DFT results

SevenNet-l3i5+D3(BJ) (machine-learned potential) gives RbLiClBr in #160 a polycrystalline shear modulus in the Voigt-Reuss-Hill approximation of 6.81 GPa, an isotropic Young's modulus in the Voigt–Reuss–Hill (VRH) scheme of 18.55 GPa, an elastic stiffness constant C<sub>11</sub> of 25.42 GPa, an elastic stiffness constant C<sub>12</sub> of 20.50 GPa, an elastic stiffness constant C<sub>13</sub> of 16.59 GPa and an elastic stiffness constant C<sub>33</sub> of 48.69 GPa. PET-MAD-S 1.6 (machine-learned potential) gives MgZnSe<sub>2</sub> in #166 a polycrystalline shear modulus in the Voigt-Reuss-Hill approximation of 31.51 GPa, an isotropic Young's modulus in the Voigt–Reuss–Hill (VRH) scheme of 82.39 GPa, an elastic stiffness constant C<sub>11</sub> of 120.8 GPa, an elastic stiffness constant C<sub>12</sub> of 51.89 GPa, an elastic stiffness constant C<sub>13</sub> of 41.67 GPa and an elastic stiffness constant C<sub>33</sub> of 130.0 GPa. MACE-MPA-0 (machine-learned potential) predicts that Zr<sub>2</sub>NbCN<sub>2</sub> in #6 has a polycrystalline shear modulus in the Voigt-Reuss-Hill approximation of 93.65 GPa and an isotropic Young's modulus in the Voigt–Reuss–Hill (VRH) scheme of 247.4 GPa. PET-OMat-S (machine-learned potential) predicts that Si3Sb4 in P63/m has a polycrystalline shear modulus in the Voigt-Reuss-Hill approximation of 9.38 GPa, an isotropic Young's modulus in the Voigt–Reuss–Hill (VRH) scheme of 25.81 GPa, an elastic stiffness constant C<sub>11</sub> of 45.06 GPa, an elastic stiffness constant C<sub>12</sub> of 25.96 GPa, an elastic stiffness constant C<sub>13</sub> of 29.66 GPa and an elastic stiffness constant C<sub>33</sub> of 51.67 GPa. MACE-MPA-0 (machine-learned potential) gives VNbN2 in P3m1 (remark: doubtful: it relaxed to a cell whose proportions differ from the given one's by over 8%) a polycrystalline shear modulus in the Voigt-Reuss-Hill approximation of 36.62 GPa, an isotropic Young's modulus in the Voigt–Reuss–Hill (VRH) scheme of 102.8 GPa, an elastic stiffness constant C<sub>11</sub> of 243.7 GPa, an elastic stiffness constant C<sub>12</sub> of 179.1 GPa, an elastic stiffness constant C<sub>13</sub> of 139.9 GPa and an elastic stiffness constant C<sub>33</sub> of 210.0 GPa. MACE-MPA-0 (machine-learned potential) predicts that Y2TeO6 in R-3 has a polycrystalline shear modulus in the Voigt-Reuss-Hill approximation of 30.80 GPa, an isotropic Young's modulus in the Voigt–Reuss–Hill (VRH) scheme of 62.41 GPa, an elastic stiffness constant C<sub>11</sub> of 76.61 GPa, an elastic stiffness constant C<sub>12</sub> of 28.57 GPa, an elastic stiffness constant C<sub>13</sub> of -23.22 GPa and an elastic stiffness constant C<sub>33</sub> of 81.07 GPa. SevenNet-l3i5 (machine-learned potential) gives Mn3Ni3GeP2 in P-6 a polycrystalline shear modulus in the Voigt-Reuss-Hill approximation of 59.92 GPa, an isotropic Young's modulus in the Voigt–Reuss–Hill (VRH) scheme of 160.7 GPa, an elastic stiffness constant C<sub>11</sub> of 239.3 GPa, an elastic stiffness constant C<sub>12</sub> of 128.3 GPa, an elastic stiffness constant C<sub>13</sub> of 136.7 GPa and an elastic stiffness constant C<sub>33</sub> of 236.2 GPa. EAM (force field) gives CoPt in #221 (remark: doubtful: the cell is unstable against strain in DFT) a polycrystalline shear modulus in the Voigt-Reuss-Hill approximation of 40.96 GPa, an isotropic Young's modulus in the Voigt–Reuss–Hill (VRH) scheme of 116.1 GPa, an elastic stiffness constant C<sub>11</sub> of 245.7 GPa, an elastic stiffness constant C<sub>12</sub> of 226.7 GPa, an elastic stiffness constant C<sub>44</sub> of 95.86 GPa and a VRH Poisson's ratio of 0.417. Experimentally, CoPt (phase not stated) has a Young's modulus of 196.13 GPa (tempered after quenching, partly ordered). MACE-MPA-0 (machine-learned potential) predicts that YInN<sub>2</sub> in #123 has a polycrystalline shear modulus in the Voigt-Reuss-Hill approximation of 91.49 GPa, an isotropic Young's modulus in the Voigt–Reuss–Hill (VRH) scheme of 227.7 GPa, an elastic stiffness constant C<sub>11</sub> of 304.4 GPa, an elastic stiffness constant C<sub>12</sub> of 67.95 GPa, an elastic stiffness constant C<sub>13</sub> of 88.41 GPa and an elastic stiffness constant C<sub>33</sub> of 240.2 GPa. PET-OMat-S (machine-learned potential) predicts that Fe2CoPd in P4/mmm has a polycrystalline shear modulus in the Voigt-Reuss-Hill approximation of 58.60 GPa, an isotropic Young's modulus in the Voigt–Reuss–Hill (VRH) scheme of 157.7 GPa, an elastic stiffness constant C<sub>11</sub> of 229.1 GPa, an elastic stiffness constant C<sub>12</sub> of 110.7 GPa, an elastic stiffness constant C<sub>13</sub> of 158.5 GPa and an elastic stiffness constant C<sub>33</sub> of 232.1 GPa. PET-OMat-S (machine-learned potential) predicts that Fe<sub>2</sub>CoPtNi<sub>8</sub> in #38 has a polycrystalline shear modulus in the Voigt-Reuss-Hill approximation of 88.97 GPa and an isotropic Young's modulus in the Voigt–Reuss–Hill (VRH) scheme of 230.9 GPa. SevenNet-l3i5 (machine-learned potential) predicts that Zn<sub>2</sub>TiSiO<sub>6</sub> in #123 has a polycrystalline shear modulus in the Voigt-Reuss-Hill approximation of 80.48 GPa, an isotropic Young's modulus in the Voigt–Reuss–Hill (VRH) scheme of 214.1 GPa, an elastic stiffness constant C<sub>11</sub> of 338.1 GPa, an elastic stiffness constant C<sub>12</sub> of 175.0 GPa, an elastic stiffness constant C<sub>13</sub> of 140.5 GPa and an elastic stiffness constant C<sub>33</sub> of 307.8 GPa.